Computed values

At the PBEsol level, Ru₄RhPt₃ (P4mm, No. 99) shows a density of states within about 0.2 eV of the Fermi energy of 1.104 states/eV per atom, a Hill-averaged shear modulus G_H of 164.5 GPa, a VRH Young's modulus of 419.8 GPa, an elastic tensor component C11 of 580.9 GPa, an elastic tensor component C12 of 137.3 GPa and an elastic tensor component C13 of 224.1 GPa.
According to r²SCAN, S_O in Sc₃InO (R-3m, No. 166) (1 in 7) has a substitution energy of 3.01 eV.
At the PBEsol level, Hf₂CoAu (001) (P2₁/m, No. 11) (12.2 Å film) shows an E_surf of 1.80 J m-2.
According to HISS, Sc₄Pt₂CuZn (11-20) (R-3m, No. 166) (9.2 Å film) has an electron work function of 3.75 eV.